Computed values

With Boltzmann equation in r2SCAN, we obtain for CaGaO(BO3) [Ccc2] a relative coherence contribution to the lattice thermal conductivity at room temperature (BTE, r2SCAN) of 14.24 %, a κL,max/κL,min at room temperature (r2SCAN, BTE) of 1.35, a lowest directional κL at room temperature (r2SCAN) of 2.90 W/mK, an average frequency-normalised phonon linewidth at room temperature (Boltzmann transport, r2SCAN) of 2.55 % and an orientation-averaged phonon thermal conductivity at room temperature from r²SCAN Boltzmann transport calculations of 3.32 W/mK.
With r2SCAN+rVV10, we obtain for CaMo6Te8 [R-3] a current spin polarization P (majority minus minority) of 0.00 %, a r.m.s. velocity on the Fermi surface of 1.52 10⁵ m/s, a lowest plasma frequency ωp along any direction of 0.71 eV, a ρλ of 80.0 10⁻¹⁶ Ω m², a product of bulk resistivity and mean free path along the most favourable axis of 67.4 10⁻¹⁶ Ω m² and a resistivity times electron mean free path along the axis where the product is largest of 128.3 10⁻¹⁶ Ω m².
Calculations on sulvanite copper niobium sulfide (bands: hse06, direction: fastest, kelvin: 600, field: 100, length: 50, screening: 0.0409) with ensemble Monte Carlo (on r2SCAN's valleys corrected by HSE06, with an input set by hand) (remark: with an input chosen by hand) yield a drift velocity of electrons at 600 K in an electric field of 100 kV/cm of 0.12 10⁷ cm/s, an ensemble-averaged electron energy at a field of 100 kV/cm and a lattice temperature of 600 K of 0.091 eV, a 600 K electron v_avg from x = 0 to 50 nm under an applied field of 100 kV/cm of 0.12 10⁷ cm/s and an electron drift mobility in the field direction from Monte Carlo simulation at 600 K of 13 cm² V⁻¹ s⁻¹.
With r2SCAN+rVV10, we obtain for SrAg₄Sb₂ [R-3m] an enthalpy of formation of -0.36 eV atom⁻¹.
Calculations on HfSn [P2₁3] with r2SCAN with spin-orbit coupling yield a r²SCAN bandgap Eg with SOC of 0.00 eV.
Calculations on Mn₃Si (trimanganese silicide) [Pm-3n] with DFT (r2SCAN) yield an enthalpy of formation of -0.17 eV atom⁻¹. Experiment gives Mn3Si (Fm-3m) a formation enthalpy of -137 kJ/mol (298 K).
With DFT (r2SCAN), we obtain for MgZnSnO₄ [P4₁22] a shear elastic modulus of 75 GPa and a tensile modulus of 194 GPa.
With r2SCAN+U with independent particles and r2SCAN+U's gap, where absorption reaches 1 per μm, we obtain for CaVO₂ [R-3m] (remark: by direct transitions alone, 0.10 eV above the indirect gap) an optical absorption edge taken at α = 1 μm⁻¹ of 2.65 eV.
With vdW-DF-cx, we obtain for InSbTe4 [C2/m] a mean atomic volume of 35.1 Å³/atom.
With strained cells' levels (r2SCAN, without spin-orbit coupling), we obtain for Cu2InAlSe2S2 [C2] an electron deformation potential of 5.3 eV.
With r2SCAN+rVV10, we obtain for Pb3Sb8 [R-3m] a hyperbolic window width ΔE of 0.00 eV, a CIELAB chroma of 1, a perceptual lightness L* of 91, an a* value of -1, a b* color value (+ yellow, − blue) of 0.0 and a smallest principal value of ħω_p of 1.82 eV.
With DFT (r2SCAN), we obtain for 2H-AuAlO₂ [P6₃/mmc] a B0 of 195 GPa.
Calculations on In₂Sb₂C₄N₂H₁₆S₇ [C2/c] with r2SCAN+rVV10 yield an enthalpy of formation of -0.33 eV atom⁻¹.
With DFT (r2SCAN), we obtain for Ag2GaAlTe4 [I-4] a total magnetic moment per atom of 0.00 μ_B/atom.
With AMSET without the carriers' screening of phonons (r2SCAN's bands fitted to HSE06's, with spin-orbit coupling), we obtain for Cu₂HgSiTeS₃ [Cm] an AMSET-calculated electron mobility μe at 600 K of 68 cm² V⁻¹ s⁻¹, an n-type PF_max at 600 K calculated with AMSET of 7.3 μW/(cm K²), an n-type Seebeck coefficient S (10¹⁹ cm⁻³, 600 K, AMSET) of -235 μV K⁻¹, a peak dimensionless figure of merit for electron carriers at 600 K with an assumed phonon thermal conductivity κph of 0.31, a μe (AMSET, 600 K, second-best axis) of 69 cm² V⁻¹ s⁻¹ and an inverse electron lifetime due to polar phonons in the impurity-free crystal at 600 K of 99.8 per ps.
Calculations on a (0001)-oriented K₃Ta₃O₆(BO₃)₂ surface [P-62m] with DFT (r2SCAN) yield an ionisation energy of 5.78 eV.